- Pca2_1 ZrO2:Mg with 3.12% Mg on the cation sublattice and 1.56% compensating plus 3.12% uncompensated V_O on the O sublattice, cell and ions relaxed to zero stress, single Zr31MgO61 SQS cell: HSE06 on r2SCAN+rVV10 geometries (remark: not checked against measurements) calculated band gap (counting any defect levels) 2.22 eV
- polar Pca2₁ Hf0.5Zr0.5O2 with cation-site fractions of 3.12% Al and 3.12% P, zero stress, single Hf15Zr15AlPO64 SQS cell, homogeneous polarization switching with polar and spacer layers interchanged: HSE06 on r2SCAN+rVV10 geometries (remark: the band's highest image may be no saddle; another path to the same state is lower) calculated band gap (at the transition state) 5.67 eV
- α-In2Se3-type monolayer of AlInS2Se with S-Al-Se-In-S stacking from the bottom, polar form = fourfold metal below, reversed form = fourfold metal above, evaluated at the polar form's lattice: DFT-LDA (remark: not checked against measurements) calculated band gap 1.38 eV
- polar orthorhombic (Pca21) Hf0.5Zr0.5O2 with Cr on 12.5% of the cation sites and compensating vacancies on 3.12% of the O sites, stress-free, one quasi-random Hf14Zr14Cr4O62 cell: HSE06 on r2SCAN+rVV10 geometries (remark: not checked against measurements) calculated band gap (counting any defect levels) 3.94 eV
- wurtzite-type Al0.67Sc0.33N with yttrium substituted on 16.7% of the cation sites, uniform switching path through layered-hexagonal, (0001) film, ε_biax = 0%, one quasirandom Al24Sc16Y8N48 cell: HSE06 on r2SCAN+rVV10 geometries calculated band gap (at the transition state) 2.04 eV
- In/Gd co-doped rocksalt AlN with 16.7% In and 16.7% Gd on the cation sites, cell and ions relaxed to zero stress, single Al32In8Gd8N48 SQS cell: HSE06 on r2SCAN+rVV10 geometries (remark: this method missed its lab check; 4f levels left out) calculated band gap (counting any defect levels) 3.26 eV
- calcium- and zirconium-codoped wurtzite AlN, with 16.7% and 16.7% of cation sites occupied, respectively, uniform switching path through layered-hexagonal, (0001) film, ε_biax = +2%, one quasirandom Al32Ca8Zr8N48 cell: HSE06 on r2SCAN+rVV10 geometries calculated band gap (at the transition state) 1.61 eV
- perovskite CaTiO3 with 1 W substituting for Ti and 1 Ca vacancy per 8 formula units, most stable arrangement identified, P1 cell fully relaxed at 0 GPa: HSE06 on r2SCAN+rVV10 geometries (remark: not checked against measurements) calculated band gap 3.52 eV